Simulation summary

| formula | symmetry | case | theory | formation energy [eV per atom] |
|---|---|---|---|---|
| Au8Cd3 | C2/m | - | GGA-PBEsol | -0.14 |
| Pt4In3Sn | I4/mmm | - | GGA-PBEsol | -0.35 |
| AsAt$_3$P$_2$Sr$_6$ | C2/m | C2/m-type order, 33% pairs of dissimilar atoms | PET-MAD-S 1.6 (machine-learned potential) | -1.63 |
| Ni2AgAuSe8 | C2/m | - | GGA-PBEsol | -0.17 |